Computed values

cubic cesium zirconium iodide | HSE06 | computed band gap: 2.6 eV